formula & space group & case & functional & remark & result \\
\hline
4H-SiC, doped with 10^17.9 cm⁻³ Al, grown at 1200 °C with anion share 1 & - & - & HSE06 defect energies in mass action & an upper limit & log10 of the number of compensating elementary charges per cm³ 12 \\
V2BiCs3O8 & P-3m1 & - & r2SCAN & - & E_ST (hole) 0.95 eV; ε_STH − ε_VBM 1.91 eV \\
TlSbF8 & P21 & - & HSE06 & - & calculated E_g (direct) 3.90 eV \\
Ba2Zn & I4/mmm & (110) surface & RPBE & - & RPBE activation energy for NH3 dissociation from the gas phase 0.72 eV; DFT-RPBE NH3 dissociation barrier relative to the adsorbed molecule 1.12 eV; transition-state energy E_TS for dissociative adsorption of NH3 with the RPBE functional 0.72 eV; RPBE molecular adsorption energy of NH3 -0.39 eV; DFT-RPBE energy of side-by-side NH3 dissociation products -0.70 eV \\